Simulation summary

| formula | symmetry | case | functional | result | lab value |
|---|---|---|---|---|---|
| Tb2CoSi2 | C2/m | - | PBE | a 10.52 Å; b-axis length 4.143 Å; cell length c 10.03 Å; cell angle beta (conventional cell) 119.4 degrees | - |
| Ge7Si9 | Pm | (010) in-plane biaxial strain of -2.4% | PBEsol | a 7.649 Å; b-axis length 3.977 Å; cell length c 11.47 Å; mass density 3.843 g/cm3; average nearest-neighbor distance 2.342 Å; shortest bond length from Ge to its first coordination sphere 2.356 Å | - |
| body-centered cubic Nb | - | - | PBEsol | a 3.267 Å; mass density 8.850 g/cm3; average nearest-neighbor distance 2.829 Å | a = 3.302 Å, density = 8.57 g/cm³ (bc cubic, 293 K) |
| TiMoCo6 | P-6m2 | +1.2% biaxial strain in the (0001) plane | r2SCAN | a 5.096 Å; cell length c 4.028 Å; mass density 9.119 g/cm3; average nearest-neighbor distance 2.462 Å; shortest bond length from Mo to its first coordination sphere 2.524 Å; first-shell Mo bond distance (max.) 2.549 Å | - |